Within harmonic transition-state theory on r2SCAN+rVV10//rev-vdW-DF2, N2H4* → NH2NH* + H* on Ru(0001) precovered with 5.9 NH/nm² (1.02 nm² cell) (remark: the same calculation in rev-vdW-DF2 missed its lab check on clean surfaces' barriers) is found to have a log10 of the forward rate constant in s⁻¹ (200 °C) of 7.0, a log10 of the forward rate constant in s⁻¹ (300 °C) of 8.1, a log10 of the forward rate constant in s⁻¹ (400 °C) of 8.9 and a log10 of the backward rate constant in s⁻¹ (300 °C, per site at unit coverages) of 1.9. on Mo(110), the step SiH2OC(CH3)(CHC(CH3)(O))(a) → acac(a) + SiH2(a) (acac: acetylacetonate) was studied in harmonic transition-state theory on RPBE//rev-vdW-DF2, where its log10 of the forward rate constant in s⁻¹ (200 °C) equals 12.8, its log10 of the forward rate constant in s⁻¹ (300 °C) equals 12.9, its log10 of the forward rate constant in s⁻¹ (400 °C) equals 12.9 and its log10 of the backward rate constant in s⁻¹ (300 °C, per site at unit coverages) equals 5.0.